Calculated properties

crystal & symmetry & system & functional & mean density of states in a window of roughly ±0.2 eV centred on E$_F$ [states/eV per atom] & E$_{strain}$ [meV atom⁻¹] & uniaxial stress σ (positive in tension) [GPa] \\
\hline
SrRu2As2 & I4/mmm & -3% uniaxial strain along [100], other dimensions held & PBEsol & 0.369 & 11.48 & -6.383 \\